Calculated properties

[PBE] GaAl2Sc3N6 [C2/m]: calculated lowest direct band-gap energy E_dir = 0.757 eV